Calculated properties

Q: What does r2SCAN meta-GGA give for a neutral vacancy on the S sublattice (VS) in Ag3AsS4 [Pmn21] (sulfur-rich environment)?
A: The formation energy is 0.6 eV.

Task: estimate the r2SCAN meta-GGA result for the (112) face of Pd3Cu intermetallic [I4/mmm].
Answer: surface energy γ 1.5 J m-2

Q: What does r2SCAN+rVV10 give for hexagonal GeSb4Te7?
A: The bulk modulus B_0 is 34 GPa.

Task: estimate the the study of adsorption in BEEF-vdW (on RPBE's structures) result for the (10-12) surface of TbOs2 [P63/mmc].
Answer: BEEF-vdW ensemble spread of the O* binding energy 0.19 eV, BEEF-vdW ensemble spread of the N* binding energy 0.28 eV and σ_BEEF-vdW(ΔE_ads(N) − ΔE_ads(O)) 0.38 eV

Q: What does r2SCAN meta-GGA give for the (110) face of Bi3Ta12O32(AsO4) [Cm]?
A: The surface energy γ is 1.0 J m-2.

Q: What does r2SCAN meta-GGA give for yttrium nickel silicide (YNiSi2) [Cmcm]?
A: The ρ_calc is 5.24 g/cm³, the energy above the convex hull of competing phases is -30 meV/atom, the energy of cohesion is 5.40 eV per atom and the electronic DOS g(E_F) is 0.34 per eV per atom.

Task: estimate the r2SCAN+rVV10 result for K2Ti2O5 [C2/m].
Answer: net magnetic moment μ 0.0 μB/atom

Q: What does the study of a defect (r2SCAN, against HSE06's band edges) give for a Te atom occupying a Sn lattice site (TeSn) in zirconium tin oxide (ZrSnO4) [Cmmm]?
A: The defect formation enthalpy at mid-gap E_F under the growth conditions most favourable to the defect is -0.38 eV.

Task: estimate the r2SCAN+rVV10 result for the (100) surface of CrTaSe5 [P21/m].
Answer: electron work function 4.8 eV

Task: estimate the r2SCAN meta-GGA result for nickel niobium sulfide (NiNb4S8) [P63/mmc].
Answer: net magnetic moment μ 0.1 μB/atom

Q: What does RPBE give for the (105) surface of RhPd2 [I4/mmm]?
A: The surface energy γ is 1.4 J m-2.

Task: estimate the r2SCAN meta-GGA result for protactinium niobium nitride (Pa15NbN16) [Im-3m] (treated as non-magnetic).
Answer: ρ_calc 13.25 g/cm³, energy of cohesion 7.27 eV per atom and electronic DOS g(E_F) 0.422 per eV per atom

Q: What does HSE06 hybrid DFT give for Sr6GaN5 [P63/mcm]?
A: The net magnetic moment μ is 0.0 μB/atom.

Task: estimate the r2SCAN meta-GGA result for GeSi2O6 [C2].
Answer: modulus of rigidity (G) 38 GPa and Young's modulus (Y) 88 GPa

Task: estimate the DD-r2SCANH with spin-orbit coupling result for silver bismuth oxide (Ag4Bi2O5) [Pnna].
Answer: DD-r2SCANH minimum direct gap minus fundamental gap 0.03 eV

Task: estimate the r2SCAN meta-GGA result for monoclinic Y2O3.
Answer: enthalpy of formation -3.8 eV per atom
In experiments on Y2O3 (C), the formation enthalpy is -1905.3 kJ/mol (298 K).

Task: estimate the r2SCAN meta-GGA result for the (131) surface of TaNb5C6 [C2/m].
Answer: E_ad (intact NH3, r2SCAN) -0.92 eV

Q: What does r2SCAN+rVV10 give for TiAuAl2 intermetallic [P4/mmm]?
A: The bulk modulus B_0 is 141 GPa.

Q: What does r2SCAN meta-GGA give for the (170) surface of MnFeB3 [Cmcm]?
A: The electron work function is 4.8 eV.

Task: estimate the r2SCANh result for Ca8Mg8(AsO4)7(SeO4)F8 [C2].
Answer: volume 12 Å^3/atom

Task: estimate the r2SCAN meta-GGA result for MgW15Rh48 [Fmm2].
Answer: net magnetic moment μ 0.0 μB/atom

Task: estimate the HSE06 hybrid DFT result for cubic CaTa2O6.
Answer: net magnetic moment μ 0.0 μB/atom

Q: What does HSEsol give for PbMg16Cd7Te8Se16 [Pm]?
A: The computed band gap with SOC is 1.91 eV, the ρ_calc is 4.39 g/cm³ and the energy above the convex hull of competing phases is 76 meV/atom.

Task: estimate the rev-vdW-DF2 result for yttrium zinc carbide (YZnC) [Cmcm].
Answer: net magnetic moment μ 0.0 μB/atom

Q: What does r2SCAN meta-GGA give for strontium lanthanum oxide (Sr5LaO6) [C2/m]?
A: The bulk modulus B_0 is 99 GPa.

Q: What does r2SCAN+rVV10 give for the (121) face of magnesium beryllium tin arsenide (MgBeSn2As4) [I-4]?
A: The surface energy γ is 0.9 J m-2.

Q: What does r2SCAN meta-GGA give for a neutral vacancy on the O sublattice (VO) in warwickite-type MgGaO(BO3)?
A: The change in net spin moment caused by a single vacancy is 0.00 μB.

Task: estimate the HSE06 hybrid DFT result for barium hafnium nitride (BaHf4N6) [Cmcm].
Answer: net magnetic moment μ 0.0 μB/atom

Q: What does r2SCAN meta-GGA give for zinc blende YN?
A: The ρ_calc is 4.68 g/cm³, the energy above the convex hull of competing phases is 293 meV/atom and the energy of cohesion is 6.12 eV per atom.
Measurements on YN (Fm-3m) find a cohesive energy of 1197 kJ/mol, or 6.203 eV per atom (heats of formation). Measurements on YN (cubic, Fm-3m) find a density of 5.9 g/cm³ (theoretical density).

Q: What does r2SCAN+rVV10 give for the (311) face of potassium barium tantalum oxide (KBaTa2O6) [Fm-3m]?
A: The surface energy γ is 1.7 J m-2.

Q: What does r2SCAN meta-GGA give for the (001) face of zirconium zinc antimonide (Zr2ZnSb3) [P-4m2]?
A: The electron work function is 4.6 eV.

Task: estimate the r2SCAN, with HSE06's ε∞ result for gadolinium yttrium oxide (Gd3YO6) [R-3].
Answer: static k value 13